DFT results

Crystal & Space group & Theory & Calculated least direct gap [eV] \\
\hline
orthorhombic NaBaInS$_3$ & Cmcm & r²SCAN+rVV10 & 1.27 \\